glassy InGaZnO4, O atom (bonded to 2 In and 1 Ga; 3.48 Å from the defect) at an O vacancy holding one H (charge -1; as H on metal; the missing O was bonded to 3 In and 1 Ga; nearest metals Ga at 1.5 Å, Zn at 1.9 Å, Ga at 2.2 Å, Zn at 3.2 Å and Ga at 3.3 Å) by LAK on r2SCAN geometries (remark: such values missed their lab check; a learned potential made the glass; metals trap two of the electrons, and in HSE06 such forms are almost never as stable as charge +1) => quadrupole coupling C_Q of ¹⁷O 5.08 MHz